Simulation summary

formula  space group  case  theory  remark  result
W₂S₃Se  -  2D form, uniaxial strain of +4% parallel to the shortest primitive vector, no Poisson relaxation  vdW-DF-cx  doubtful  ionization potential 5.47 eV
HgGaSSe  P3m1, trigonal  -  PBE+D3  -  calculated Eg 0.00 eV